First-principles data

1. NiPd8B in C2/m: DFT (PBEsol) volume 13.6 Å³ per atom
2. LiCuIn2Te4 in Pc: r2SCAN+rVV10 (remark: the crystal is unstable) energy given off on taking up O2 5.10 eV per molecule